Computed values

rev-vdW-DF2 run on one I-for-Si substitution 4.2 Å deep in TaSi2(10-12) with Si termination (remark: this method missed its lab check on pure metals) finished: substitution energy (I taken from gaseous HI minus ½ H2, Si returned to solid Si) = 3.53 eV
BEEF-vdW on rescaled rev-vdW-DF2 geometries run on S in place of one Si atom 0.3 Å below the Ni/Si-terminated NiSi(111) surface, axes b < a < c (remark: the same calculation in rev-vdW-DF2 missed its lab check on pure metals) finished: substitution energy (S taken from gaseous H2S minus H2, Si returned to solid Si) = -0.40 eV, segregation energy (from the like site 4.9 Å deep, negative if this site is favored) = -1.48 eV
r2SCAN+rVV10 on rescaled rev-vdW-DF2 geometries run on O in place of one W atom 2.2 Å below the W(110) surface, O relaxes off the site (remark: the same calculation in rev-vdW-DF2 missed its lab check on pure metals) finished: substitution energy (O taken from gaseous H2O minus H2, W returned to solid W) = 3.30 eV, segregation energy (from the like site 4.4 Å deep, negative if this site is favored) = -0.12 eV
RPBE on rescaled rev-vdW-DF2 geometries run on Al/Ru-terminated RuAl(110) with one Al atom 4.2 Å below the surface replaced by Cu (remark: the same calculation in rev-vdW-DF2 missed its lab check on pure metals) finished: substitution energy (Cu taken from solid Cu, Al returned to solid Al) = 2.17 eV